First-principles data

- K1 O8 Rb2 Ta1 in I4̄2m: GW (G0W0 from PBE) calculated direct gap Eg,dir 6.393 eV
- Fe4CoPdNi2 in P4/mmm: EAM (force field) (remark: doubtful: it relaxed to a cell whose proportions differ from the given one's by over 8%) bulk modulus B 159 GPa